Relaxed structures from a DFT study of the reaction (O)2Ti(NMe2)2* + H2O → (O)2Ti(NMe2)(OH)* + HNMe2 (co-reactant's ligand exchange; following O-H* + Ti(NMe2)4 → O-Ti(NMe2)3* + HNMe2 and then O-H* + O-Ti(NMe2)3* → (O)2Ti(NMe2)2* + HNMe2; the grafted Ti is bonded to two O of the surface) on hydroxylated anatase TiO2(001), with 4.7 terminal OH per nm²

They can include metastable forms and reference structures, such as a clean host or a free molecule. Learned potentials proposed many of the starting structures, and made any amorphous part.

A slab (C2H17NO79Ti37), relaxed in r2SCAN+rVV10 with the first 63 atoms held:
136
Lattice="11.3252 0 0 0 11.3252 0 0 0 27.5" pbc="T T F"
H 8.209 0.358 6
H 1.219 0.565 6.51
H 5.074 3.08 6.616
O 7.602 0.597 6.709
H 11.316 2.146 6.725
O 0.296 0.587 6.818
O 3.492 0.589 6.821
H 3.692 1.567 6.768
H 7.426 2.144 6.76
O 11.254 3.138 6.788
O 4.137 3.077 6.883
O 7.269 3.125 6.881
O 0.017 5.879 7.621
O 3.733 5.895 7.627
O 7.56 5.909 7.598
O 11.28 9.149 7.622
O 3.805 9.166 7.598
O 7.571 9.197 7.658
Ti 11.31 4.165 8.206
Ti 3.755 10.856 8.22
Ti 7.536 10.867 8.233
Ti 3.772 4.221 8.28
Ti 7.527 4.213 8.252
Ti 11.322 10.812 8.269
Ti -0.001 7.499 8.414
Ti 3.772 7.538 8.405
Ti 7.549 7.511 8.417
O 9.453 11.131 8.65
O 5.666 11.151 8.643
O 1.91 3.917 8.657
O 9.411 4.004 8.693
O 5.644 4.198 8.778
O 5.663 7.532 8.775
O 9.434 7.519 8.785
O 1.884 7.566 8.78
O 1.871 10.9 8.752
O 3.765 3.738 10.233
O 7.541 3.722 10.218
O 11.323 3.737 10.187
O 7.551 11.246 10.197
O 11.315 11.25 10.237
O 3.781 11.277 10.204
O 3.774 7.502 10.328
O 7.546 7.479 10.333
O 11.324 7.494 10.337
Ti 1.874 3.714 10.639
Ti 9.431 3.734 10.633
Ti 5.655 11.305 10.639
Ti 9.438 11.298 10.65
Ti 5.659 3.75 10.664
Ti 1.887 7.501 10.727
Ti 5.658 7.518 10.728
Ti 9.437 7.51 10.728
Ti 1.89 11.271 10.658
O 1.876 1.839 11.058
O 5.665 1.846 11.06
O 9.434 1.844 11.06
O 1.883 5.615 11.093
O 5.657 5.632 11.125
O 9.435 5.617 11.103
O 1.894 9.389 11.119
O 5.66 9.404 11.093
O 9.427 9.398 11.096
O 1.867 11.279 12.629
O 5.636 11.299 12.631
O 9.451 11.299 12.635
O 1.894 3.719 12.678
O 5.671 3.73 12.689
O 9.408 3.726 12.682
O 1.889 7.499 12.693
O 5.648 7.522 12.69
O 9.466 7.514 12.683
Ti 1.873 9.398 13.042
Ti 5.644 9.423 13.022
Ti 9.461 9.415 13.025
Ti 1.846 1.829 13.089
Ti 5.636 1.862 13.088
Ti 9.442 1.858 13.108
Ti 1.905 5.586 13.125
Ti 5.666 5.612 13.119
Ti 9.462 5.597 13.109
O 0.003 9.425 13.445
O 3.763 9.416 13.43
O 7.55 9.419 13.391
O 3.761 1.821 13.512
O 7.521 1.783 13.528
O 11.3 1.874 13.529
O 7.562 5.663 13.528
O 0.014 5.607 13.552
O 3.798 5.614 13.57
O 1.877 1.426 14.989
O 1.886 9.418 15.004
O 5.663 9.412 14.963
O 9.43 9.408 14.971
O 5.623 1.704 15.084
O 9.395 1.655 15.081
O 1.911 5.847 15.071
O 5.708 5.823 15.09
O 9.439 5.868 15.053
Ti 3.768 9.394 15.346
Ti 7.549 9.408 15.287
Ti 11.322 9.412 15.389
Ti 3.745 1.382 15.468
Ti 7.524 1.395 15.473
Ti 0.021 6.07 15.531
Ti 7.574 6.098 15.485
Ti 11.317 1.398 15.563
Ti 3.799 6.054 15.559
O 3.807 7.763 16.14
O 7.547 7.77 16.085
O 3.816 11.045 16.132
O 7.529 11.053 16.081
O 11.315 7.764 16.167
O 11.268 11.001 16.231
O 0.166 2.48 16.872
O 3.378 2.517 16.883
H 0.167 3.99 16.864
O 0.007 4.991 16.93
O 7.448 2.342 17.046
H 3.74 4.057 17.022
O 3.862 5.047 17.014
H 2.424 2.533 17.085
O 7.702 5.145 17.067
H 10.248 3.106 18.07
Ti 7.699 3.73 18.087
H 9.199 1.193 18.877
N 9.594 3.262 18.861
H 10.223 5.251 19.122
O 6.558 3.824 19.479
C 9.509 1.969 19.576
H 5.759 4.346 19.592
C 10.123 4.345 19.716
H 10.487 1.708 19.987
H 11.109 4.072 20.1
H 8.784 2.044 20.387
H 9.445 4.505 20.555

A slab (C2H17NO79Ti37), relaxed in r2SCAN+rVV10 with the first 63 atoms held:
136
Lattice="11.3252 0 0 0 11.3252 0 0 0 27.5" pbc="T T F"
H 8.209 0.358 6
H 1.219 0.565 6.51
H 5.074 3.08 6.616
O 7.602 0.597 6.709
H 11.316 2.146 6.725
O 0.296 0.587 6.818
O 3.492 0.589 6.821
H 3.692 1.567 6.768
H 7.426 2.144 6.76
O 11.254 3.138 6.788
O 4.137 3.077 6.883
O 7.269 3.125 6.881
O 0.017 5.879 7.621
O 3.733 5.895 7.627
O 7.56 5.909 7.598
O 11.28 9.149 7.622
O 3.805 9.166 7.598
O 7.571 9.197 7.658
Ti 11.31 4.165 8.206
Ti 3.755 10.856 8.22
Ti 7.536 10.867 8.233
Ti 3.772 4.221 8.28
Ti 7.527 4.213 8.252
Ti 11.322 10.812 8.269
Ti -0.001 7.499 8.414
Ti 3.772 7.538 8.405
Ti 7.549 7.511 8.417
O 9.453 11.131 8.65
O 5.666 11.151 8.643
O 1.91 3.917 8.657
O 9.411 4.004 8.693
O 5.644 4.198 8.778
O 5.663 7.532 8.775
O 9.434 7.519 8.785
O 1.884 7.566 8.78
O 1.871 10.9 8.752
O 3.765 3.738 10.233
O 7.541 3.722 10.218
O 11.323 3.737 10.187
O 7.551 11.246 10.197
O 11.315 11.25 10.237
O 3.781 11.277 10.204
O 3.774 7.502 10.328
O 7.546 7.479 10.333
O 11.324 7.494 10.337
Ti 1.874 3.714 10.639
Ti 9.431 3.734 10.633
Ti 5.655 11.305 10.639
Ti 9.438 11.298 10.65
Ti 5.659 3.75 10.664
Ti 1.887 7.501 10.727
Ti 5.658 7.518 10.728
Ti 9.437 7.51 10.728
Ti 1.89 11.271 10.658
O 1.876 1.839 11.058
O 5.665 1.846 11.06
O 9.434 1.844 11.06
O 1.883 5.615 11.093
O 5.657 5.632 11.125
O 9.435 5.617 11.103
O 1.894 9.389 11.119
O 5.66 9.404 11.093
O 9.427 9.398 11.096
O 5.612 11.294 12.615
O 9.479 11.289 12.617
O 1.891 3.731 12.672
O 5.663 3.734 12.693
O 9.414 3.731 12.684
O 1.876 7.501 12.691
O 5.661 7.524 12.694
O 9.447 7.511 12.69
O 1.879 11.291 12.651
Ti 1.869 9.407 13.042
Ti 5.648 9.422 13.021
Ti 9.461 9.413 13.026
Ti 1.865 1.846 13.12
Ti 5.625 1.848 13.079
Ti 9.48 1.848 13.085
Ti 1.879 5.591 13.116
Ti 5.667 5.605 13.118
Ti 9.442 5.592 13.12
O 0.002 9.432 13.446
O 3.764 9.427 13.427
O 7.55 9.47 13.398
O 7.536 1.784 13.461
O 3.759 1.863 13.547
O 11.322 1.895 13.534
O 7.546 5.667 13.546
O 11.324 5.626 13.571
O 3.784 5.654 13.551
O 5.658 1.523 15.007
O 9.408 1.481 14.996
O 1.888 9.359 15.001
O 5.66 9.402 14.965
O 9.432 9.38 14.974
O 1.884 1.574 15.065
O 1.909 5.806 15.089
O 5.675 5.763 15.114
O 9.413 5.791 15.092
Ti 3.769 9.4 15.336
Ti 7.551 9.399 15.296
Ti 7.539 1.313 15.358
Ti 11.322 9.391 15.393
Ti 3.758 1.391 15.525
Ti 3.766 6.057 15.515
Ti 7.554 6.069 15.526
Ti 11.306 1.394 15.586
Ti 11.324 6.036 15.565
O 3.824 7.729 16.109
O 7.533 7.749 16.074
O 3.777 11.018 16.147
O 7.539 11.012 16.124
O 11.305 7.732 16.174
O 11.312 10.973 16.228
O 7.534 2.495 16.754
O 11.167 2.467 16.889
H 0.039 3.962 16.928
O 3.857 2.428 16.973
H 3.721 3.417 16.994
O 0.003 4.978 16.976
O 3.791 5 17.039
O 7.568 5.248 17.188
H 4.477 5.17 17.698
Ti 7.484 3.691 17.997
H 9.969 3.037 18.107
H 5.251 2.922 18.678
H 8.841 1.155 18.918
N 9.324 3.206 18.911
O 5.966 3.51 18.97
H 10.042 5.165 19.168
C 9.223 1.906 19.61
C 9.908 4.263 19.762
H 10.21 1.592 19.956
H 10.885 3.944 20.135
H 8.551 1.995 20.463
H 9.249 4.456 20.61

A slab (C2H17NO79Ti37), relaxed in r2SCAN+rVV10 with the first 63 atoms held:
136
Lattice="11.3252 0 0 0 11.3252 0 0 0 27.5" pbc="T T F"
H 8.209 0.358 6
H 1.219 0.565 6.51
H 5.074 3.08 6.616
O 7.602 0.597 6.709
H 11.316 2.146 6.725
O 0.296 0.587 6.818
O 3.492 0.589 6.821
H 3.692 1.567 6.768
H 7.426 2.144 6.76
O 11.254 3.138 6.788
O 4.137 3.077 6.883
O 7.269 3.125 6.881
O 0.017 5.879 7.621
O 3.733 5.895 7.627
O 7.56 5.909 7.598
O 11.28 9.149 7.622
O 3.805 9.166 7.598
O 7.571 9.197 7.658
Ti 11.31 4.165 8.206
Ti 3.755 10.856 8.22
Ti 7.536 10.867 8.233
Ti 3.772 4.221 8.28
Ti 7.527 4.213 8.252
Ti 11.322 10.812 8.269
Ti -0.001 7.499 8.414
Ti 3.772 7.538 8.405
Ti 7.549 7.511 8.417
O 9.453 11.131 8.65
O 5.666 11.151 8.643
O 1.91 3.917 8.657
O 9.411 4.004 8.693
O 5.644 4.198 8.778
O 5.663 7.532 8.775
O 9.434 7.519 8.785
O 1.884 7.566 8.78
O 1.871 10.9 8.752
O 3.765 3.738 10.233
O 7.541 3.722 10.218
O 11.323 3.737 10.187
O 7.551 11.246 10.197
O 11.315 11.25 10.237
O 3.781 11.277 10.204
O 3.774 7.502 10.328
O 7.546 7.479 10.333
O 11.324 7.494 10.337
Ti 1.874 3.714 10.639
Ti 9.431 3.734 10.633
Ti 5.655 11.305 10.639
Ti 9.438 11.298 10.65
Ti 5.659 3.75 10.664
Ti 1.887 7.501 10.727
Ti 5.658 7.518 10.728
Ti 9.437 7.51 10.728
Ti 1.89 11.271 10.658
O 1.876 1.839 11.058
O 5.665 1.846 11.06
O 9.434 1.844 11.06
O 1.883 5.615 11.093
O 5.657 5.632 11.125
O 9.435 5.617 11.103
O 1.894 9.389 11.119
O 5.66 9.404 11.093
O 9.427 9.398 11.096
O 5.621 11.291 12.615
O 9.463 11.29 12.623
O 1.89 3.732 12.676
O 5.673 3.733 12.69
O 9.402 3.731 12.683
O 1.869 7.509 12.675
O 5.658 7.517 12.698
O 9.445 7.507 12.692
O 1.883 11.293 12.651
Ti 1.87 9.412 13.043
Ti 5.642 9.417 13.023
Ti 9.456 9.411 13.027
Ti 1.869 1.849 13.122
Ti 5.633 1.84 13.084
Ti 9.46 1.848 13.093
Ti 1.875 5.604 13.1
Ti 5.664 5.593 13.115
Ti 9.438 5.588 13.121
O -0.001 9.44 13.446
O 3.761 9.423 13.431
O 7.547 9.452 13.397
O 7.538 1.795 13.482
O 3.768 1.864 13.544
O 11.319 1.888 13.535
O 3.789 5.646 13.541
O 11.312 5.615 13.551
O 7.538 5.669 13.572
O 5.667 1.496 15.005
O 9.402 1.517 15.018
O 1.895 5.977 15.009
O 1.883 9.356 15.003
O 5.659 9.4 14.965
O 9.428 9.366 14.973
O 1.891 1.569 15.058
O 9.429 5.763 15.109
O 5.654 5.686 15.157
Ti 3.765 9.391 15.348
Ti 7.547 9.372 15.294
Ti 7.538 1.304 15.403
Ti 11.319 9.401 15.39
Ti 3.771 1.383 15.527
Ti 7.554 6.027 15.545
Ti 0.01 6.065 15.535
Ti 3.777 6.057 15.496
Ti 11.314 1.406 15.568
O 3.832 7.729 16.121
O 7.521 7.714 16.067
O 7.554 10.987 16.119
O 11.284 7.743 16.179
O 3.773 11.008 16.158
O 11.301 10.989 16.217
O 3.896 2.432 16.948
O 7.472 2.381 16.883
O 11.218 2.51 16.856
H 0.167 3.966 16.875
O 0.245 4.986 16.935
O 3.402 4.952 16.939
H 3.74 3.42 16.976
H 2.453 4.959 17.162
O 7.637 5.167 17.175
H 10.1 3.044 18.058
Ti 7.582 3.647 18.066
H 9.06 1.148 18.929
N 9.465 3.214 18.873
H 10.115 5.202 19.082
H 5.449 3.119 19.276
O 6.307 3.551 19.335
C 9.416 1.927 19.603
C 10.019 4.308 19.695
H 10.417 1.66 19.949
H 11.009 4.033 20.066
H 8.743 2.009 20.456
H 9.362 4.499 20.545

A slab (C2H17NO79Ti37), relaxed in r2SCAN+rVV10 with the first 63 atoms held:
136
Lattice="11.3252 0 0 0 11.3252 0 0 0 27.5" pbc="T T F"
H 8.209 0.358 6
H 1.219 0.565 6.51
H 5.074 3.08 6.616
O 7.602 0.597 6.709
H 11.316 2.146 6.725
O 0.296 0.587 6.818
O 3.492 0.589 6.821
H 3.692 1.567 6.768
H 7.426 2.144 6.76
O 11.254 3.138 6.788
O 4.137 3.077 6.883
O 7.269 3.125 6.881
O 0.017 5.879 7.621
O 3.733 5.895 7.627
O 7.56 5.909 7.598
O 11.28 9.149 7.622
O 3.805 9.166 7.598
O 7.571 9.197 7.658
Ti 11.31 4.165 8.206
Ti 3.755 10.856 8.22
Ti 7.536 10.867 8.233
Ti 3.772 4.221 8.28
Ti 7.527 4.213 8.252
Ti 11.322 10.812 8.269
Ti -0.001 7.499 8.414
Ti 3.772 7.538 8.405
Ti 7.549 7.511 8.417
O 9.453 11.131 8.65
O 5.666 11.151 8.643
O 1.91 3.917 8.657
O 9.411 4.004 8.693
O 5.644 4.198 8.778
O 5.663 7.532 8.775
O 9.434 7.519 8.785
O 1.884 7.566 8.78
O 1.871 10.9 8.752
O 3.765 3.738 10.233
O 7.541 3.722 10.218
O 11.323 3.737 10.187
O 7.551 11.246 10.197
O 11.315 11.25 10.237
O 3.781 11.277 10.204
O 3.774 7.502 10.328
O 7.546 7.479 10.333
O 11.324 7.494 10.337
Ti 1.874 3.714 10.639
Ti 9.431 3.734 10.633
Ti 5.655 11.305 10.639
Ti 9.438 11.298 10.65
Ti 5.659 3.75 10.664
Ti 1.887 7.501 10.727
Ti 5.658 7.518 10.728
Ti 9.437 7.51 10.728
Ti 1.89 11.271 10.658
O 1.876 1.839 11.058
O 5.665 1.846 11.06
O 9.434 1.844 11.06
O 1.883 5.615 11.093
O 5.657 5.632 11.125
O 9.435 5.617 11.103
O 1.894 9.389 11.119
O 5.66 9.404 11.093
O 9.427 9.398 11.096
O 5.624 11.291 12.615
O 9.463 11.291 12.623
O 1.891 3.732 12.677
O 5.674 3.733 12.69
O 9.404 3.731 12.682
O 1.872 7.51 12.674
O 5.658 7.517 12.698
O 9.447 7.507 12.692
O 1.884 11.293 12.651
Ti 1.872 9.413 13.043
Ti 5.644 9.417 13.024
Ti 9.458 9.412 13.027
Ti 1.872 1.85 13.122
Ti 5.637 1.84 13.084
Ti 9.462 1.848 13.094
Ti 1.876 5.605 13.099
Ti 5.664 5.594 13.115
Ti 9.439 5.588 13.12
O 0.001 9.44 13.446
O 3.763 9.423 13.432
O 7.549 9.448 13.397
O 7.539 1.795 13.483
O 3.77 1.864 13.545
O 11.319 1.887 13.536
O 3.79 5.645 13.541
O 11.314 5.614 13.55
O 7.539 5.669 13.572
O 5.669 1.498 15.007
O 9.403 1.519 15.019
O 1.896 5.982 15.007
O 1.884 9.356 15.003
O 5.661 9.396 14.965
O 9.43 9.366 14.972
O 1.892 1.569 15.058
O 9.43 5.761 15.108
O 5.654 5.687 15.156
Ti 3.767 9.392 15.349
Ti 7.549 9.368 15.295
Ti 7.539 1.302 15.405
Ti 11.321 9.402 15.391
Ti 3.773 1.383 15.526
Ti 7.555 6.027 15.544
Ti 0.012 6.066 15.533
Ti 3.776 6.058 15.496
Ti 11.315 1.407 15.568
O 3.831 7.729 16.122
O 7.527 7.711 16.072
O 7.555 10.984 16.118
O 11.284 7.744 16.179
O 3.776 11.008 16.158
O 11.302 10.99 16.218
O 3.897 2.433 16.947
O 7.472 2.368 16.893
O 11.22 2.512 16.855
H 0.173 3.966 16.871
O 0.252 4.987 16.932
O 3.398 4.952 16.937
H 3.737 3.421 16.974
H 2.448 4.96 17.157
O 7.631 5.159 17.17
H 10.104 3.068 18.051
Ti 7.582 3.642 18.068
N 9.472 3.238 18.868
H 9.1 1.168 18.954
H 10.073 5.245 19.047
H 5.45 3.127 19.276
O 6.313 3.55 19.343
C 9.452 1.96 19.614
C 10.009 4.356 19.67
H 10.462 1.713 19.95
H 11.011 4.111 20.031
H 8.79 2.043 20.476
H 9.358 4.538 20.526
